Calculations on monoclinic Li10Lu10O19 (P21/m) with r2SCAN yield a magnetic moment of 0.00 μB per atom.